First-principles data

r²SCAN run on ordered CaHf₀.₅Ti₀.₅O₃ in P4/mcc finished: relative energy E_rel (reference: I4/m ordering) = 10.19 meV/atom